First-principles data

HfNi4As2 (P42/mnm) was studied in DFT (r2SCAN), where its root mean square Fermi speed equals 0.26 ×10⁶ m/s, its coupling weighted logarithmic mean phonon energy equals 15 meV, its coupling weighted root mean square phonon energy equals 18 meV, its lambda times mean square phonon energy equals 150 meV², its phonon energy below which half of lambda lies equals 15 meV and its highest phonon energy equals 40 meV.
Ti4AuInN2 (P-6m2, #187) was studied in DFT (r2SCAN), where its root mean square Fermi speed equals 0.33 ×10⁶ m/s, its coupling weighted logarithmic mean phonon energy equals 25 meV, its coupling weighted root mean square phonon energy equals 36 meV, its lambda times mean square phonon energy equals 490 meV², its phonon energy below which half of lambda lies equals 30 meV and its highest phonon energy equals 73 meV.
Within DFT (r2SCAN), bcc tantalum is found to have a root mean square Fermi speed of 0.67 ×10⁶ m/s, a coupling weighted logarithmic mean phonon energy of 12 meV, a coupling weighted root mean square phonon energy of 14 meV, a lambda times mean square phonon energy of 190 meV², a phonon energy below which half of lambda lies of 13 meV and a highest phonon energy of 21 meV.
Mg2Pd2Ga3 (C2/m, #12) was studied in DFT (r2SCAN), where its root mean square Fermi speed equals 0.89 ×10⁶ m/s, its coupling weighted logarithmic mean phonon energy equals 13 meV, its coupling weighted root mean square phonon energy equals 16 meV, its lambda times mean square phonon energy equals 110 meV², its phonon energy below which half of lambda lies equals 13 meV and its highest phonon energy equals 35 meV.
Within DFT (r2SCAN), La5InAl5 (P-6m2, #187) is found to have a root mean square Fermi speed of 0.28 ×10⁶ m/s, a coupling weighted logarithmic mean phonon energy of 11 meV, a coupling weighted root mean square phonon energy of 16 meV, a lambda times mean square phonon energy of 130 meV², a phonon energy below which half of lambda lies of 10 meV and a highest phonon energy of 44 meV.
NdIrIn2 (Cmcm, #63) was studied in DFT (r2SCAN), where its root mean square Fermi speed equals 0.48 ×10⁶ m/s, its coupling weighted logarithmic mean phonon energy equals 9.2 meV, its coupling weighted root mean square phonon energy equals 11 meV, its lambda times mean square phonon energy equals 65 meV², its phonon energy below which half of lambda lies equals 9.3 meV and its highest phonon energy equals 21 meV.
Zr5Si3N (P6_3/mcm, #193) was studied in DFT (r2SCAN), where its root mean square Fermi speed equals 0.38 ×10⁶ m/s, its coupling weighted logarithmic mean phonon energy equals 14 meV, its coupling weighted root mean square phonon energy equals 21 meV, its lambda times mean square phonon energy equals 210 meV², its phonon energy below which half of lambda lies equals 15 meV and its highest phonon energy equals 72 meV.
Hf2PSe2 (R-3m, #166) was studied in DFT (r2SCAN), where its root mean square Fermi speed equals 0.71 ×10⁶ m/s, its coupling weighted logarithmic mean phonon energy equals 13 meV, its coupling weighted root mean square phonon energy equals 18 meV, its lambda times mean square phonon energy equals 150 meV², its phonon energy below which half of lambda lies equals 10 meV and its highest phonon energy equals 46 meV.
Within DFT (r2SCAN), Ti3GaN (Cmcm, #63) is found to have a root mean square Fermi speed of 0.36 ×10⁶ m/s, a coupling weighted logarithmic mean phonon energy of 27 meV, a coupling weighted root mean square phonon energy of 33 meV, a lambda times mean square phonon energy of 410 meV², a phonon energy below which half of lambda lies of 29 meV and a highest phonon energy of 74 meV.
Within DFT (r2SCAN), rock-salt LaTe (Fm-3m) is found to have a root mean square Fermi speed of 0.66 ×10⁶ m/s, a coupling weighted logarithmic mean phonon energy of 8.4 meV, a coupling weighted root mean square phonon energy of 10 meV, a lambda times mean square phonon energy of 49 meV², a phonon energy below which half of lambda lies of 8.6 meV and a highest phonon energy of 18 meV.
Mo2AlC (R3m, #160) was studied in DFT (r2SCAN), where its root mean square Fermi speed equals 0.55 ×10⁶ m/s, its coupling weighted logarithmic mean phonon energy equals 25 meV, its coupling weighted root mean square phonon energy equals 34 meV, its lambda times mean square phonon energy equals 450 meV², its phonon energy below which half of lambda lies equals 23 meV and its highest phonon energy equals 82 meV.
rock salt tin arsenide (Fm-3m, #225) was studied in PBEsol + SOC, where its root mean square Fermi speed equals 1.48 ×10⁶ m/s, its coupling weighted logarithmic mean phonon energy equals 14 meV, its coupling weighted root mean square phonon energy equals 15 meV, its lambda times mean square phonon energy equals 100 meV², its phonon energy below which half of lambda lies equals 16 meV and its highest phonon energy equals 20 meV.
PtZn3 (I4/mmm, #139) was studied in DFT (r2SCAN), where its root mean square Fermi speed equals 1.07 ×10⁶ m/s, its coupling weighted logarithmic mean phonon energy equals 11 meV, its coupling weighted root mean square phonon energy equals 13 meV, its lambda times mean square phonon energy equals 66 meV², its phonon energy below which half of lambda lies equals 10 meV and its highest phonon energy equals 27 meV.
Within DFT (r2SCAN), Ba2Mg5Zn5 (Pmmm) is found to have a root mean square Fermi speed of 0.60 ×10⁶ m/s, a coupling weighted logarithmic mean phonon energy of 11 meV, a coupling weighted root mean square phonon energy of 15 meV, a lambda times mean square phonon energy of 110 meV², a phonon energy below which half of lambda lies of 10 meV and a highest phonon energy of 34 meV.
Within PBEsol + SOC, Sc3NiPt2In3 (P-62m, #189) is found to have a root mean square Fermi speed of 0.35 ×10⁶ m/s, a coupling weighted logarithmic mean phonon energy of 12 meV, a coupling weighted root mean square phonon energy of 17 meV, a lambda times mean square phonon energy of 140 meV², a phonon energy below which half of lambda lies of 13 meV and a highest phonon energy of 31 meV.
Y2AgS (Cmcm) was studied in DFT (r2SCAN), where its root mean square Fermi speed equals 0.45 ×10⁶ m/s, its coupling weighted logarithmic mean phonon energy equals 11 meV, its coupling weighted root mean square phonon energy equals 15 meV, its lambda times mean square phonon energy equals 91 meV², its phonon energy below which half of lambda lies equals 13 meV and its highest phonon energy equals 37 meV.
Within DFT (r2SCAN), ScTe2 (Immm, #71) is found to have a root mean square Fermi speed of 0.78 ×10⁶ m/s, a coupling weighted logarithmic mean phonon energy of 11 meV, a coupling weighted root mean square phonon energy of 14 meV, a lambda times mean square phonon energy of 94 meV², a phonon energy below which half of lambda lies of 11 meV and a highest phonon energy of 29 meV.
NiIr8 (I4/mmm, #139) was studied in DFT (r2SCAN), where its root mean square Fermi speed equals 0.44 ×10⁶ m/s, its coupling weighted logarithmic mean phonon energy equals 17 meV, its coupling weighted root mean square phonon energy equals 18 meV, its lambda times mean square phonon energy equals 150 meV², its phonon energy below which half of lambda lies equals 17 meV and its highest phonon energy equals 26 meV.
Cr3Si-type Mo3Sn was studied in DFT (r2SCAN), where its root mean square Fermi speed equals 0.57 ×10⁶ m/s, its states of both spins at Fermi level equals 0.56 per eV per atom, its electron phonon coupling lambda equals 0.48, its transport electron phonon coupling equals 0.47, its phonon energy below which half of the transport coupling lies equals 22 meV and its phonon energy below which half of the resistivity at 77 K lies equals 18 meV.
Zr3C2O (C2/m, #12) was studied in DFT (r2SCAN), where its root mean square Fermi speed equals 0.67 ×10⁶ m/s, its coupling weighted logarithmic mean phonon energy equals 36 meV, its coupling weighted root mean square phonon energy equals 45 meV, its lambda times mean square phonon energy equals 850 meV², its phonon energy below which half of lambda lies equals 32 meV and its highest phonon energy equals 77 meV.
Within DFT (r2SCAN), Nb5B6 (Cmmm, #65) is found to have a root mean square Fermi speed of 0.63 ×10⁶ m/s, a coupling weighted logarithmic mean phonon energy of 36 meV, a coupling weighted root mean square phonon energy of 46 meV, a lambda times mean square phonon energy of 690 meV², a phonon energy below which half of lambda lies of 30 meV and a highest phonon energy of 93 meV.
Within DFT (r2SCAN), Sr2Cu2Zn (Immm, #71) is found to have a root mean square Fermi speed of 0.56 ×10⁶ m/s, a coupling weighted logarithmic mean phonon energy of 8.6 meV, a coupling weighted root mean square phonon energy of 11 meV, a lambda times mean square phonon energy of 47 meV², a phonon energy below which half of lambda lies of 8.9 meV and a highest phonon energy of 28 meV.
Within PBEsol + SOC, Li5Tl2 (R-3m, #166) is found to have a root mean square Fermi speed of 0.74 ×10⁶ m/s, a coupling weighted logarithmic mean phonon energy of 9.7 meV, a coupling weighted root mean square phonon energy of 20 meV, a lambda times mean square phonon energy of 220 meV², a phonon energy below which half of lambda lies of 5.9 meV and a highest phonon energy of 46 meV.
Within DFT (r2SCAN), SnP3 (R-3m) is found to have a root mean square Fermi speed of 0.72 ×10⁶ m/s, a coupling weighted logarithmic mean phonon energy of 18 meV, a coupling weighted root mean square phonon energy of 25 meV, a lambda times mean square phonon energy of 220 meV², a phonon energy below which half of lambda lies of 18 meV and a highest phonon energy of 52 meV.
Within DFT (r2SCAN), nickel digermanide (NiGe2) (Fm-3m, #225) is found to have a root mean square Fermi speed of 0.85 ×10⁶ m/s, a coupling weighted logarithmic mean phonon energy of 14 meV, a coupling weighted root mean square phonon energy of 18 meV, a lambda times mean square phonon energy of 120 meV², a phonon energy below which half of lambda lies of 15 meV and a highest phonon energy of 30 meV.
Ti4MoIr3 (I4/mmm) was studied in PBEsol + SOC, where its root mean square Fermi speed equals 0.35 ×10⁶ m/s, its coupling weighted logarithmic mean phonon energy equals 15 meV, its coupling weighted root mean square phonon energy equals 20 meV, its lambda times mean square phonon energy equals 180 meV², its phonon energy below which half of lambda lies equals 13 meV and its highest phonon energy equals 43 meV.
CaZn (Cmcm, #63) was studied in DFT (r2SCAN), where its root mean square Fermi speed equals 0.59 ×10⁶ m/s, its coupling weighted logarithmic mean phonon energy equals 11 meV, its coupling weighted root mean square phonon energy equals 14 meV, its lambda times mean square phonon energy equals 75 meV², its phonon energy below which half of lambda lies equals 12 meV and its highest phonon energy equals 23 meV.
Ga2Ti7O6 (C2/m, #12) was studied in DFT (r2SCAN), where its root mean square Fermi speed equals 0.23 ×10⁶ m/s, its coupling weighted logarithmic mean phonon energy equals 27 meV, its coupling weighted root mean square phonon energy equals 35 meV, its lambda times mean square phonon energy equals 450 meV², its phonon energy below which half of lambda lies equals 27 meV and its highest phonon energy equals 86 meV.
Er3Ni6Ga2 (Im-3m, #229) was studied in DFT (r2SCAN), where its root mean square Fermi speed equals 0.22 ×10⁶ m/s, its coupling weighted logarithmic mean phonon energy equals 15 meV, its coupling weighted root mean square phonon energy equals 16 meV, its lambda times mean square phonon energy equals 120 meV², its phonon energy below which half of lambda lies equals 15 meV and its highest phonon energy equals 34 meV.
Zr2InN (R-3m, #166) was studied in DFT (r2SCAN), where its root mean square Fermi speed equals 0.50 ×10⁶ m/s, its coupling weighted logarithmic mean phonon energy equals 22 meV, its coupling weighted root mean square phonon energy equals 30 meV, its lambda times mean square phonon energy equals 400 meV², its phonon energy below which half of lambda lies equals 21 meV and its highest phonon energy equals 63 meV.
rock salt hafnium carbide was studied in DFT (r2SCAN), where its root mean square Fermi speed equals 0.74 ×10⁶ m/s, its states of both spins at Fermi level equals 0.12 per eV per atom, its electron phonon coupling lambda equals 0.19, its transport electron phonon coupling equals 0.21, its phonon energy below which half of the transport coupling lies equals 58 meV and its phonon energy below which half of the resistivity at 77 K lies equals 17 meV.
Within DFT (r2SCAN), Sc6Te2S (C2/m) is found to have a root mean square Fermi speed of 0.25 ×10⁶ m/s, a coupling weighted logarithmic mean phonon energy of 17 meV, a coupling weighted root mean square phonon energy of 20 meV, a lambda times mean square phonon energy of 160 meV², a phonon energy below which half of lambda lies of 18 meV and a highest phonon energy of 47 meV.